1. orthorhombic Ge<sub>2</sub>Te [Cmcm]: rVV10 calculated bandgap energy 0.00 eV
2. orthorhombic Al<sub>2</sub>As<sub>6</sub>GaIn<sub>3</sub> [C222]: GW (G0W0@HSE06) calculated bandgap energy 1.37 eV
3. BaPbTa2O6 [P4/mmm]: r²SCAN calculated bandgap energy 0.00 eV
4. BaCa2Zn11 [Immm], +2.25% shear strain between [001] and [100]: r²SCAN calculated bandgap energy 0.00 eV
5. tetragonal Cu<sub>5</sub>Ni<sub>3</sub> [P4mm], -1% [110] uniaxial strain: GGA-PBEsol calculated bandgap energy 0.00 eV
6. Rh2I5Br [Cm]: r²SCAN calculated bandgap energy 1.12 eV
7. orthorhombic CaCu<sub>2</sub>Sn<sub>2</sub> [Cmcm]: HSE calculated bandgap energy 0.00 eV
8. trigonal AgCu<sub>5</sub>Ru<sub>2</sub> [P3m1], +3% [0001] uniaxial strain: r²SCAN calculated bandgap energy 0.00 eV
9. trigonal Al<sub>5</sub>As<sub>4</sub>InP<sub>2</sub> [P3m1], under an applied pressure of 2 GPa: DD-r2SCANH calculated bandgap energy 2.37 eV
10. cubic AgBiF<sub>6</sub>Rb<sub>2</sub> [Fm-3m], fixed Rb<sub>2</sub>AgYF<sub>6</sub> cell: HSE calculated bandgap energy 4.01 eV
11. MnP-type MoAs [Pnma], -1% biaxial strain in the (001) plane: MS1 calculated bandgap energy 0.00 eV
12. cubic FK<sub>3</sub>O<sub>4</sub>W [P-43m]: HSEsol calculated bandgap energy 6.26 eV
13. SrMgSCl2 [P2/m]: SOGGA11-X calculated bandgap energy 6.03 eV
14. cubic Mo<sub>2</sub>O<sub>4</sub>Zn [Fd-3m], +1.5% [110] uniaxial strain: GGA-PBEsol calculated bandgap energy 0.00 eV
15. cubic C<sub>4</sub>H<sub>12</sub>Br<sub>4</sub>FeAs [F-43m]: HSE06+D3 calculated bandgap energy 3.23 eV
16. hexagonal Mg<sub>2</sub>O<sub>5</sub>Sc<sub>2</sub> [P6<sub>3</sub>/mmc], -4.5% axial strain along [1-100] at fixed cross-section: HSE calculated bandgap energy 4.54 eV
17. rhombohedral AgCo<sub>3</sub>Ru [R3m], under an applied pressure of 2 GPa: DFT-LDA calculated bandgap energy 0.00 eV
18. Li2MgI4 [Cmmm]: GGA-PBEsol calculated bandgap energy 3.33 eV
19. monoclinic AuIn [P2<sub>1</sub>/m]: GGA-PBEsol (remark: doubtful: it relaxed to a cell whose proportions differ from the given one's by over 8%) calculated bandgap energy 0.00 eV; vs experiment: AuIn (phase not stated): band gap 0 eV (a metal, no gap)
20. monoclinic AlO<sub>4</sub>W [C2/m], (100)-plane biaxial strain: +1%: GLLB-SC calculated bandgap energy 1.98 eV
21. orthorhombic CoFe<sub>2</sub>Ir<sub>7</sub>Ni<sub>2</sub> [Cmm2]: HSE calculated bandgap energy 0.00 eV
22. hexagonal moly disulfide [P-6m2], (0001)-plane biaxial strain: +3%: rVV10 calculated bandgap energy 0.58 eV
23. CsPCl6 [F-43m]: DFT-LDA calculated bandgap energy 0.89 eV
24. monoclinic AlSbSe [P2<sub>1</sub>/m]: RS-DDH calculated bandgap energy 1.86 eV
25. C7H11NO4 [P21]: rVV10 calculated bandgap energy 4.52 eV
26. trigonal Ge<sub>2</sub>SbScTe<sub>5</sub> [P3m1], (0001)-plane biaxial strain: -2%: M11 calculated bandgap energy 3.76 eV
27. trigonal SeSn<sub>3</sub>Te<sub>2</sub> [P-3m1], fixed Ge<sub>3</sub>SeTe<sub>2</sub> cell: vdW-DF3-opt2 calculated bandgap energy 0.00 eV
28. Ca4As2ClI [R-3m], R-3m order with 40% unlike pairs: GGA-PBEsol calculated bandgap energy 1.30 eV
29. Ti2Ta2Ru2Co3Ni3 [R3m]: HSE calculated bandgap energy 0.00 eV
30. Ba4Zr3O10 [I4/mmm]: r²SCAN calculated bandgap energy 3.71 eV
31. monoclinic As<sub>2</sub>Ba<sub>3</sub>In<sub>2</sub>P<sub>2</sub> [Cm], (001)-plane biaxial strain: -1.5%: evGW@r2SCAN calculated bandgap energy 0.72 eV
32. rhombohedral Au<sub>3</sub>GaMg<sub>4</sub> [R-3m]: HSE calculated bandgap energy 0.00 eV